First-principles data

Within rev-vdW-DF2, SnTaSSe3 (P3m1, #156) is found to have a heat of formation of -0.57 eV atom⁻¹.
HgCaNaSb (F-43m, #216) was studied in HSEsol, where its calculated band gap Eg equals 0.64 eV.
Cu3Mg2S4Te (R3m, #160) was studied in MACE-MPA-0 (machine-learned potential), where its bulk modulus K equals 50 GPa.
Na2YBiO4 (P2/m) was studied in vdW-DF2, where its average volume per atom equals 15.3 Å³ per atom.
Within DFT (PBEsol), ordered In0.2Al0.8Sb (I-4, #82) is found to have a calculated band gap Eg of 1.08 eV.
AuRbS2 (P4/mbm, #127) was studied in DFT (PBEsol), where its average volume per atom equals 26.0 Å³ per atom.
Within r2SCAN+SOC, ordered Ga0.5Al1.5PBi (R3m, #160) (+1.5% biaxial strain in the (0001) plane) is found to have a calculated band gap Eg of 0.00 eV.
Within HSE06+D3, ordered MgBr0.5I1.5 (Pm, #6) (-1.5% uniaxial strain along [010]) is found to have a calculated band gap Eg of 4.48 eV.
Ga4SnAs2Se (I-42m) was studied in mTASK, where its electron effective mass equals 0.06 m₀.
Sc3C2 (R-3m, #166) (on the lattice of Sc3N2) was studied in HISS, where its minimum optical phonon frequency ω_min at the Γ point (imaginary modes negative) equals 154.2 1/cm.
Within DFT (PBEsol), PbSnZnBeP4 (I-4, #82) is found to have a calculated direct gap Eg,dir of 0.294 eV.
CdMn3N (Pm-3m, #221) (on the lattice of Mn3ZnN) was studied in DFT (PBEsol), where its calculated band gap Eg equals 0.00 eV.
Within DFT (PBEsol), AgAu2W (P4/mmm, #123) is found to have a density of states within about 0.2 eV of the Fermi energy of 0.569 states/eV per atom, a Fermi-surface average of vF of 5.311 10⁵ m/s, a G_VRH of 52.38 GPa, a Young's modulus E in the Hill approximation of 143.8 GPa, a C11 of 268.6 GPa and a C12 of 131.7 GPa.
Within DFT (PBEsol), Sc4Ca3O9 (R3, #146) is found to have an average volume per atom of 12.7 Å³ per atom.
ordered In0.5Al0.5N (P3m1, #156) (-0.75% uniaxial strain along [0001]) was studied in PET-OMat-S (machine-learned potential), where its E_strained − E_unstrained equals 0.613 meV atom⁻¹ and its σ_uniaxial (tensile > 0) equals -1.897 GPa.
NbTaBaO6 (Cm, #8) (+1.5% uniaxial strain along [001]) was studied in DFT-LDA, where its average volume per atom equals 15.2 Å³ per atom.
ordered LiBaP0.5As0.5 (P-6m2, #187) was studied in r2SCAN+D3(BJ) (remark: doubtful: it includes the strain energy of another functional's geometry), where its heat of formation equals -1.15 eV atom⁻¹.
Within hybrid DFT (HSE06), yttrium pentaphosphide (P21/m, #11) (-1.6% uniaxial strain along [010]) is found to have a calculated direct gap Eg,dir of 1.365 eV, an E_strained − E_unstrained of 2.697 meV atom⁻¹ and a σ_uniaxial (tensile > 0) of -2.664 GPa.
ordered MgGeP0.5As1.5 (C2, #5) was studied in vdW-DF-cx, where its hole eff. mass (directional harmonic avg.) equals 0.159 m₀.
Within DFT (PBEsol), ScS2 (C2/m) is found to have a frequency of the highest optical mode at Γ in the computed cell of 515.6 1/cm.
ordered CuGaS1.5Te0.5 (P3m1, #156) was studied in r2SCAN+D3(BJ), where its minimum optical phonon frequency ω_min at the Γ point (imaginary modes negative) equals -39.14 1/cm.
Within hybrid DFT (HSE06), YNaSeTe (I212121, #24) is found to have a calculated direct gap Eg,dir of 2.881 eV.
Ga3K3SeS2Te3 (P1, #1) was studied in r2SCAN+D3(BJ), where its bulk modulus K equals 35 GPa.
Within hybrid DFT (HSE06), Na2BiInSe4 (P2/m) is found to have an average volume per atom of 25.6 Å³ per atom.
MgCd4SeS4 (I-4) was studied in PBEsol+D3(BJ), where its electron effective mass equals 0.15 m₀.
Au2HfSr (P4/mmm, #123) was studied in DFT-LDA, where its minimum optical phonon frequency ω_min at the Γ point (imaginary modes negative) equals 76.71 1/cm.
Within WC, scandium monotelluride (P63/mmc, #194) (remark: without LO-TO splitting) is found to have a highest Γ-point phonon frequency of 231 1/cm.
ordered Sr1.5Ca0.5Li (P4/mmm, #123) was studied in WC, where its density of states within about 0.2 eV of the Fermi energy equals 0.950 states/eV per atom.
Within DFT (PBEsol), CuPdBa2 (R3m, #160) is found to have an average volume per atom of 34.9 Å³ per atom.
Within DFT (PBEsol), AgNi3Ru2 (P4/mmm, #123) is found to have a density ρ of 10.83 g cm⁻³, a mean distance to the closest neighbouring atom of 2.535 Å, a lattice parameter a of 2.608 Å, a c-axis lattice parameter of 10.96 Å and an average distance from the Ru site to its 12 nearest neighbors of 2.563 Å.
BaBO3 (P1, #1) (at 3 GPa) was studied in DFT (r2SCAN) (remark: without LO-TO splitting), where its highest Γ-point phonon frequency equals 1429 1/cm.
Zn4Cd3Se7 (R3m, #160) (-1% biaxial strain in the (0001) plane) was studied in DFT (PBEsol) (remark: without LO-TO splitting), where its highest Γ-point phonon frequency equals 239 1/cm.